First-principles data

compound  symmetry  system  method  remark  result
AuNiSb (110)  F-43m, #216  4.2 Å film  r²SCAN  -  mean nearest-neighbour (NN) spacing 2.524 angstrom; height difference between the highest and lowest nuclei in the film 2.056 angstrom; shortest interatomic distance 2.523 angstrom
MnPtCuAl (110)  F-43m, #216  6.4 Å film  GGA-PBEsol  -  mean nearest-neighbour (NN) spacing 2.543 angstrom; height difference between the highest and lowest nuclei in the film 4.464 angstrom; shortest interatomic distance 2.503 angstrom
GaAl2As3  P3m1  (11-20) surface, 4.0 Å film  r²SCAN  -  mean nearest-neighbour (NN) spacing 2.385 angstrom; height difference between the highest and lowest nuclei in the film 2.457 angstrom; shortest interatomic distance 2.382 angstrom
Nb2Ti3C5  C2/m  (100) surface, 4.4 Å film  r²SCAN  -  mean nearest-neighbour (NN) spacing 2.030 angstrom; height difference between the highest and lowest nuclei in the film 3.386 angstrom; shortest interatomic distance 2.017 angstrom
Pt2NiAg (110)  P4/mmm, #123  3.9 Å film  GGA-PBEsol  -  mean nearest-neighbour (NN) spacing 2.574 angstrom; height difference between the highest and lowest nuclei in the film 2.056 angstrom; shortest interatomic distance 2.491 angstrom
Sr2Pt2InSn3 (010)  Cm, #8  6.6 Å film  r²SCAN  -  mean nearest-neighbour (NN) spacing 2.837 angstrom; height difference between the highest and lowest nuclei in the film 4.790 angstrom; shortest interatomic distance 2.639 angstrom
SrMgHfPt2 (100)  I-4m2, #119  8.7 Å film  r²SCAN  -  mean nearest-neighbour (NN) spacing 2.731 angstrom; height difference between the highest and lowest nuclei in the film 6.713 angstrom; shortest interatomic distance 2.546 angstrom
Fe4Ni5  -  film with its surfaces parallel to the (100) planes, about 11 Å thick ({110} on the underlying cubic axes), with Ru for the outermost Fe  GGA-PBEsol  -  mean nearest-neighbour (NN) spacing 2.419 angstrom; thickness t measured between outermost atomic centres 9.972 angstrom; nearest-neighbour distance from a substitution site to the rest of the slab 2.456 angstrom
Ta4CoSi (101)  P4/mcc, #124  5.8 Å film  r²SCAN  -  mean nearest-neighbour (NN) spacing 2.513 angstrom; height difference between the highest and lowest nuclei in the film 4.247 angstrom; shortest interatomic distance 2.381 angstrom
AgPbSeF (100)  P4/nmm, #129  8.2 Å film  HSE  -  mean nearest-neighbour (NN) spacing 2.459 angstrom; height difference between the highest and lowest nuclei in the film 6.449 angstrom; shortest interatomic distance 2.225 angstrom
Ca2MnBiO6 (010)  C2/m, #12  8.3 Å film  r²SCAN  not the ground state  mean nearest-neighbour (NN) spacing 1.995 angstrom; height difference between the highest and lowest nuclei in the film 7.753 angstrom; shortest interatomic distance 1.702 angstrom
cubic ZrN (001)  -  15.9 Å film  r²SCAN  -  mean nearest-neighbour (NN) spacing 2.261 angstrom; height difference between the highest and lowest nuclei in the film 13.90 angstrom; shortest interatomic distance 2.178 angstrom